With rev-vdW-DF2, we obtain for the band of the antisymmetric Si-O stretch of O bonded to two Si and Y (one mode per cell) at the reacting site after the step Y-O-H* + HfCl4 → Y-O-HfCl3* + HCl (earlier: YCp3 binds at O-H and loses Cp as CpH, then H2O replaces the grafted group's Cp with OH, releasing CpH (twice)) on SiO₂(101) (α-cristobalite, 4.9 single silanols/nm²) (in-plane cell area of 1.6 nm²) (remark: one OH had gained or lost an atom beforehand, which the equation doesn't show; the product may have lower forms) a mean length of the stretching bonds of 1.656 Å.

Calculations on the band of the Zr-Cl stretch of Cl bonded to Zr (one mode per cell) at the reacting site before the step O-ZrCl3* + H2O → O-ZrCl2(OH)* + HCl (earlier: ZrCl4 binds at O-H and loses Cl as HCl) on amorphous InGaZnO4 with 6.9 OH per nm² (1.2 nm² cell) with DFT-PBEsol (remark: one small patch, and a learned potential made the glass; other bonds also changed, which the equation doesn't show) yield a mean length of the stretching bonds of 2.340 Å.

Calculations on the band of the symmetric N-H stretch of weakly hydrogen-bonded NH2 bonded to Si (one mode per cell) at the reacting site after the step Ru(chd)(CO)3 → Ru(chd)(CO)2* + CO (chd = 1,3-cyclohexadiene) on NH₂/NH-terminated β-Si₃N₄(0001) (6.0 NH₂ nm⁻², 6.0 NH nm⁻²) (in-plane cell area of 1.5 nm²) with rev-vdW-DF2 (remark: the product may have lower forms) yield a mean length of the stretching bonds of 1.019 Å.